formula & symmetry & theory & phonon-limited resistivity at 300 K [μΩ cm] & experiment \\
\hline
As1 C1 V2 & No. 194 & DFT-PBEsol & 27.6 & resistivity = 64 μΩ cm (211 MAX phase, 300 K) \\
Cu7 Sb1 & No. 123 & DFT-PBEsol & 6.3 & - \\